Computed values

When an H atom (of a hydroxyl; nearest O at 0.989 and 1.64 Å; its O has Zn at 1.87 Å (which has 4 O), Zn at 1.93 Å (4 O)) at interstitial H (charge +1; as a hydroxyl; nearest metals Zn at 2.4 Å, Zn at 2.5 Å, Zn at 2.7 Å, In at 3.1 Å and Ga at 3.4 Å) in InGaZnO4 (amorphous, low density, 5.53 g/cm³) is calculated with LAK on r2SCAN geometries (remark: such values missed their lab check, which had only other elements; a learned potential made the glass; includes a lasting rearrangement of the glass), the C_Q (e²qQ/h) of ²H is 0.213 MHz and the asymmetry η_Q of the quadrupole coupling tensor is 0.08. When Al/Ni-terminated NiAl(110) with adsorbed CH2CH is calculated with r2SCAN+rVV10//rev-vdW-DF2 (remark: the same calculation in rev-vdW-DF2 missed its lab check), the formation energy relative to CH4(g) and H2(g) is 2.47 eV. When Te on O's site in monoclinic HfO2 [P21/c] (on the O site with 4 Hf neighbours at a mean 2.20 Å, net spin 1 μB at charge +3 and 0 μB at charge +2, in a metastable form at charge +2) is calculated with r2SCAN meta-GGA (remark: it has rearranged away from the named sites; one charge is never the lowest (negative U); such barriers missed their lab check, and real ones can be far lower), the Marcus barrier for electron capture in charge state +3 is 0.67 eV. We ran RPA+rSE@PBEsol//r2SCAN+rVV10 on pyridine adsorbed on amorphous SiO2 with 4.1 Si-CH3 per nm² (adsorbed without dissociation, 0.69/nm²) (remark: not checked against measurements; one small patch, and a learned potential made the glass) and found that its adsorption energy E_ads (negative = exothermic) is -0.55 eV. When Cl_O in amorphous In-Ga-Zn-O (In:Ga:Zn = 2:3:1) (at E_F = E_CBM, against ½Cl2 and ½O2) is calculated with HSE06 hybrid DFT (remark: a learned potential made the glass; not checked against measurements; some of its traps are shallow in r2SCAN, and may ionise in a larger cell), the standard deviation of the site-dependent formation energy for the charge state q = -1 is 0.59 eV. When Au on Al's site in alpha-Al2O3 [R-3c] (in its lowest form at each charge) is calculated with DD-r2SCAN (remark: not checked against measurements), the relaxation volume ΔV_rel of the -2 charge state, Fermi energy at the valence band edge is 16.4 Å3, the ΔV_rel (q = -2, E_F = E_C) is 0.3 Å3, the slope of defect formation energy vs. (001) biaxial tensile strain, charge state -2, Fermi level at VBM is -692 meV/% and the slope of defect formation energy vs. tensile strain, uniaxial stress along [100], charge -2, Fermi level at the valence band edge is -244 meV/%. We ran HSE06 on r2SCAN geometries on a Ga atom (neighbours O at 1.83, 1.86, 1.86 and 1.89 Å; nearest metal Ga at 2.82 Å; 2.0 Å from the defect) at an O vacancy (charge +1; the missing O was bonded to 1 In and 2 Ga; nearest metals Ga at 1.8 Å, Ga at 2.0 Å, In at 3.1 Å, Ga at 3.2 Å and Zn at 3.3 Å) in amorphous indium gallium zinc oxide with an atomic ratio of In:Ga:Zn = 1:4:1 (remark: a learned potential made the glass; this form is never the stable one in HSE06) and found that its N_s↑ − N_s↓ in the atom's PAW sphere is 0.006 electrons, its p-electron spin moment of the atom within its PAW sphere is 0.012 electrons and its l = 2 spin population in the atom's PAW augmentation sphere is 0.009 electrons. When BuNH2 adsorbed on β-Si3N4(0001) with 6.0 F and 6.0 NH per nm² (adsorbed without dissociation, 0.67/nm²) is calculated with r2SCAN+rVV10, the shortest N-H···N hydrogen bond length, from surface H to acceptor N is 2.02 angstrom. When the aqueous cleavage of the Si-N bond of SiF3-NHSiH3 (a cluster model of silicon nitride) by F⁻ (1 further explicit water, etchant at 1 mol/L, associative path) is calculated with ωB97M-V/SMD//B3LYP-D4 (remark: this method missed its lab check; with so few waters the separated reactants lie too high, so the etchant seems too reactive), the relative free energy of the product complex (PC) at 25 °C, with the sum of the isolated reactants set to zero is -90.8 kJ mol⁻¹. When a substitutional fluorine atom in cubic diamond (C) (spin magnetic moments of 2 and 1 μB in charge states -1 and -2, respectively) is calculated with DD-r2SCAN (remark: such values missed their lab check), the structural relaxation energy of the q = -1 state from the atomic positions of the q = -2 state is 0.12 eV, the Huang–Rhys factor in charge state -1, starting from the geometry of charge state -2 is 2.5, the effective vibrational energy ħΩ of the charge -1 state along the -1/-2 configuration coordinate is 49 meV, the structural relaxation energy of the q = -2 state from the atomic positions of the q = -1 state is 0.14 eV, the Huang–Rhys factor in charge state -2, starting from the geometry of charge state -1 is 2.6 and the effective vibrational energy ħΩ of the charge -2 state along the -1/-2 configuration coordinate is 55 meV. We ran r2SCAN+rVV10 on the etch step (*Si)Si(OH)3 + H2O(g) + NH3(g) → *SiH + NH3(g) + Si(OH)4(g) (H2O breaking the last Si-Si back bond, with NH3 as the proton's relay; once the site has reacted with 2 H2O) on Si(100) 2×1 with both atoms of every dimer bearing one H (cell area 1.18 nm²) (remark: this method missed its lab check on barriers) and found that its intrinsic activation energy (relative to the adsorbed reactant) is 0.53 eV, its ΔE_TS (relative to the separated reactants) is -0.47 eV, its transition-state energy relative to the adsorbed products is 1.29 eV and its overall barrier including desorption (largest rise from any state to a later one) is 0.66 eV. We ran rev-vdW-DF2//r2SCAN+rVV10 on hydroxylated bixbyite In2O3(111) (3.4 bridging OH nm⁻²) after exchange of 1.1 OH nm⁻² for Br (cell area 1.78 nm²) and found that its ΔE_vac vs. the unmodified surface (referenced to the potential deep in the slab) is 0.67 eV. When the aqueous oxidation of the Si-Si bond of Si(GeH3)2(OH)-SiH3 (a cluster model of SiGe) by peracetic acid (explicit solvation by 3 extra H2O, etchant conc. 1 M, nonconcerted oxidation, alternate mechanism to the lowest found) is calculated with r2SCAN-D4/SMD//B3LYP-D4 (remark: this method missed its lab check), the activation free energy at 25 °C (largest rise from the reactants or any earlier minimum) is 65.5 kJ mol⁻¹. We ran HSE06 on r2SCAN geometries on 1.5×10²¹ cm⁻³ In-doped Si3Ge (P-4m2 host, Ge-site dopant fraction 12.5%) (long-range-ordered alloy, regularly spaced neutral dopants, constrained to the pristine r2SCAN cell, no SO coupling) (remark: not checked against measurements) and found that its number of mobile holes per impurity atom is 1 and its calculated forbidden energy gap of the dopant-free host is 0.905 eV. We ran transition-state theory on optB88-vdW//r2SCAN+rVV10 (no better than guessing on published processes) on the initial uptake of tricarbonyl(2,3-dimethylbutadiene)ruthenium after the inhibitor butanethiol (100 Pa; a layer with a one-molecule gap in each cell wherever it stays) on Cu(111) (bare) versus SiOCH, represented by methylated amorphous SiO2 with 2.8 Si–CH3 and 1.4 OH per nm² (p_precursor = 10 Pa) (remark: r2SCAN+rVV10 missed its lab check on sticking probabilities; first steps on ideal surfaces, not a film's selectivity; one patch of a glass that a learned potential made; the limits are for a further step that takes 1 s or no time; the slab may have a lower form; this approach missed its lab check on selectivity; uptake on Cu(111) is rough; uptake on SiOCH may be too low) and found that its lower limit of the common logarithm of the Cu(111)-to-SiOCH uptake-rate ratio at 250 °C is -19.7 and its upper bound for the uptake rate on Cu(111) relative to that on SiOCH, as log10, at 250 °C is -16.3. We ran transition-state theory on rev-vdW-DF2//r2SCAN+rVV10 on aniline adsorbed on bare Cu(110) (1.08 nm² cell) (remark: this method missed its lab check on desorption) and found that its activation energy of non-dissociative desorption at 250 °C (Arrhenius) is 1.14 eV, its log10 of the rate coefficient for molecular desorption in s⁻¹ at 150 °C is 4.4, its log10 of the rate coefficient for molecular desorption in s⁻¹ at 250 °C is 7.0, its log10 of the rate coefficient for molecular desorption in s⁻¹ at 350 °C is 8.8 and its log10 of the rate coefficient for molecular desorption in s⁻¹ at 450 °C is 10.0. We ran harmonic transition-state theory on r2SCAN+rVV10//rev-vdW-DF2 on the reaction SiHCl3* → SiHCl2* + Cl* on Mo(111) (remark: the same calculation in rev-vdW-DF2 missed its lab check on barriers; it probably has a faster way to split; the saddle is mainly another motion than the bond's breaking) and found that its log10(k_1/s⁻¹), forward step, T = 200 °C is 10.2, its log10(k_1/s⁻¹), forward step, T = 300 °C is 10.6, its log10(k_1/s⁻¹), forward step, T = 400 °C is 10.9, its log10 of the backward rate constant in site⁻¹ s⁻¹ at 300 °C and unit coverages is -16.9 and its log10 of the reactive uptake coefficient per gas-surface collision at T = 300 °C is 0.0. We ran r2SCAN+rVV10//rev-vdW-DF2 on the reaction Ru(acac)2(CO)2* → Ru(acac)(CO)2* + acac* on Ru(0001) precovered with 1.9 acac per nm² (1.59 nm² cell, acac: acetylacetonate) (remark: the same calculation in rev-vdW-DF2 missed its lab check on clean surfaces' barriers; a lower path may have been missed; any barrier to entering the layer is left out; DFT didn't follow the whole path) and found that its E_TS relative to the gas-phase reactant is -2.09 eV. We ran HISS on N_O in amorphous In-Ga-Zn-O (In:Ga:Zn = 4:1:1) (remark: a learned potential made the glass; not checked against measurements, and a related check on crystals missed; only 7 of 14 sites gave a value; the sites that gave a value needn't be typical) and found that its standard deviation over sites of the reaction energy for filling the O vacancy from ½N2 (charge 0 when empty, -1 when filled, Fermi level at the CBM) is 0.57 eV. When silicon incorporated on the tin sublattice in rutile SnO2 [P42/mnm, no. 136] (charge +1, spin 1/2, about C2v symmetry, nucleus: Sn with 6 O at 2.06 to 2.09 Å, 4.87 Å from the atom with the most spin, mean of 4 alike) is calculated with DD-PBE0 on HSE06 geometries, the integrated spin magnetization in the atom's Voronoi volume is 0.000 electrons. When the gas-phase dissociative electron attachment e⁻ + GeF4(NMe3) → GeF3(NMe3)⁻ (as loosely held pieces) + F is calculated with PBE0-D3(BJ)//ωB97X-D3(BJ) (remark: not checked against measurements), the thermodynamic threshold energy at 0 K is 2.10 eV. When Hf adatom on free-standing monolayer 2H-MoSe2 is calculated with rev-vdW-DF2 (remark: such values missed their lab check), the double donor level (2+/+) above E_v is -0.25 eV, the double donor level (2+/+) below E_c is 1.75 eV and the (+2/+1) charge transition level relative to the vacuum level is -5.79 eV. When gaseous SiPh(OMe) (name: methoxo(phenyl)silicon) is calculated with ωB97M-V//ωB97X-D3(BJ), the Si-centred 3p character of the orbital holding the additional electron in the structurally relaxed anion is 66 %, the C-centred 2p character of the orbital holding the additional electron in the structurally relaxed anion is 26 %, the O-centred 2p character of the orbital holding the additional electron in the structurally relaxed anion is 5 % and the r_rms of the extra electron's orbital in the relaxed anion is 2.5 angstrom. When the aqueous ligand substitution [SiF5(H2O)]⁻ + F⁻ → [SiF6]²⁻ + H2O is calculated with PBE0-D3(BJ)/SMD//B3LYP-D4 with no outer waters (remark: the same calculation in ωB97M-V/SMD missed its lab check; the method's mean absolute error on like measurements is 8.8 log units), the log10 of the stability constant at 25 °C is 15.3. We ran HSE06 hybrid DFT on Nb on Mo's site beside O on S's site in free-standing monolayer 2H-MoS2 (remark: the spin is unsure; such sites, shapes and spins missed their lab check) and found that its net spin polarization N_↑ − N_↓ in the +1 charge state is 2 μ_B. When a free-standing 0.87 nm diameter [100] nanowire of Au [Fm-3m] (14 atoms per repeat, 300 K, current along the wire) is calculated with r2SCAN meta-GGA (remark: not checked against measurements; partly reconstructed from the ideal cut), the ballistic Landauer conductance is 7.95 G₀, the ballistic electrical conductance divided by cross-section area is 1.03 ×10¹⁵ S/m², the specific ballistic conductance (G/A) divided by its bulk value is 1.19 and the conductivity ratio σ/σ_bulk assuming equal, constant relaxation times is 0.995. When CCCC* → 2 C2* on Ir(111) is calculated with r2SCAN+rVV10//rev-vdW-DF2 (remark: the same calculation in rev-vdW-DF2 missed its lab check), the intrinsic activation energy of the surface step, from the adsorbed reactant is 1.33 eV. We ran r2SCAN+rVV10//rev-vdW-DF2 on Si3H8_ad → SiH3SiH2SiH2_ad + H_ad on TiSi2(021) (C49 phase, Si termination, axes b > c > a) (remark: the same calculation in rev-vdW-DF2 missed its lab check; the barrier may be too low, as DFT didn't follow the whole path) and found that its E_TS relative to the gas-phase reactant is -0.86 eV. When a free-standing (100) slab, 1.17 nm thick, of tetragonal NbP [I41md, no. 109] (7-atomic-layer-thick film) is calculated with r2SCAN meta-GGA (remark: magnetic here, unlike the bulk, perhaps spuriously; functionals differ widely on its moments), the maximum atomic magnetic moment is 0.52 μ_B, the algebraically smallest magnetic moment on any atom (largest moment defined as positive) is -0.10 μ_B and the sum of local magnetic moments per 28-atom cell is 0.87 μ_B. When cubic Nb [Im-3m, no. 229] (pure shear stress on the (112) plane in the [-1-11] direction) is calculated with RPBE (remark: not checked against measurements), the engineering shear strain γ at the ideal shear strength is 21 %. We ran LDA on r2SCAN+rVV10 geometries on a shorted capacitor of wurtzite Al0.67Sc0.33N (0001) between Rh(111) electrodes (8 cation planes thick, ordered alloy with zigzag chains of the rarer cation, fcc Rh strained to fit the film, abrupt single-domain model) (remark: the same calculation in r2SCAN+rVV10 missed its lab check; includes any change in the interface's bonding) and found that its electron barrier change ΔΦ_n upon polarization switching (away from the electrode minus toward it) is -0.07 eV. We ran PBE0-D4//rev-vdW-DF2 on solid SiH3I (molecular crystal, space group P21/c, 4 formula units per primitive cell) (remark: the same calculation in rev-vdW-DF2 missed its lab check on differences between like compounds; melting and decomposition are ignored) and found that its log₁₀(P_sat/Pa) at -100 °C is -0.9, its log₁₀(P_sat/Pa) at -50 °C is 2.2, its log₁₀(P_sat/Pa) at 0 °C is 4.2, its log₁₀(P_sat/Pa) at 25 °C is 4.9 and its sublimation point at 1 Torr is 221 K.